According to r2SCAN, the (10-10) surface of Sc6FeSb2 (space group P-62m) (ending in Sc over Sb) has an E_vac − EF of 3.28 eV.